Calculated properties

1. VAu (space group P4/mmm): DFT (LDA) calculated band gap 0.00 eV
2. Ge2SnS3 (space group P-3m1): LAK volume 22.7 Å³ per atom
3. Y2BiO2 (space group I4/mmm), uniaxially strained by +3.6% along [100]: DFT (r2SCAN) calculated band gap 0.00 eV [expt.: unstrained Y2BiO2 (I4/mmm): band gap = 0 eV (a metal, no gap)]
4. Y2Hf2Co3 (space group R-3m): SevenNet-0 (machine-learned potential) (remark: doubtful: it relaxed to a cell whose proportions differ from the given one's by over 8%) bulk modulus 85 GPa